DFT results

rev-vdW-DF2 gives the surface step Ru(C2H5)* + H* → Ru* + C2H6* on a Ru(10-11) surface (remark: this method puts whole depositions too far uphill) a ΔE_rxn (species adsorbed separately) of 0.57 eV.